Computed values

When AlB4As3P2 (Fmm2) is calculated with MACE-MPA-0 (machine-learned potential) (remark: doubtful: it includes the strain energy of another functional's geometry), the formation enthalpy is 0.26 eV per atom.